1. added Au atom in a-HfSiO₄, Fermi level at mid-gap: r²SCAN (remark: not checked against measurements; a learned potential made the glass) most stable charge state 1 e
2. added K atom in a-HfAl₂O₅, Fermi level at mid-gap: r²SCAN (remark: not checked against measurements; a learned potential made the glass) most stable charge state 1 e
3. added Mg atom in a-Na₂Si₂O₅, Fermi level at mid-gap: HSE06 on r²SCAN geometries (remark: not checked against measurements; a learned potential made the glass) most stable charge state 2 e
4. cadmium(II) telluride in F4̄3m, #216, Cu interstitial at the Cd-terminated core of the Frank partial dislocation of interstitial character, Burgers vector 1/3⟨111⟩, line along ⟨110⟩, fault plane (111), lowest core structure found, one defect per 18.5 Å of line: r²SCAN (remark: not checked against measurements) most stable charge state (at the core, Fermi level 65% of the way up the gap) 1 e, most stable charge state (in the bulk, Fermi level 65% of the way up the gap) 1 e
5. added Mo atom in a-TiSi₂O₆, Fermi level at mid-gap: r²SCAN (remark: not checked against measurements; a learned potential made the glass; a higher charge may be more stable) most stable charge state 2 e
6. extra Sn atom in organosilicate glass (SiCOH) with one methyl group to each Si, Fermi level at mid-gap: r²SCAN+rVV10 on r²SCAN geometries (remark: not checked against measurements; the glass is a bond-switching model; a higher charge may be more stable; no lower charge was tried) most stable charge state 0.00 e
7. an extra W atom in amorphous SiOₓ with x = 1.5, Fermi level at mid-gap: r²SCAN+rVV10 on r²SCAN geometries (remark: not checked against measurements; the glass is a bond-switching model; no lower charge was tried) most stable charge state 0.00 e
8. added Mo atom in a-WO₃, Fermi level at mid-gap: PBEsol on r²SCAN geometries (remark: not checked against measurements; a learned potential made the glass) most stable charge state 6 e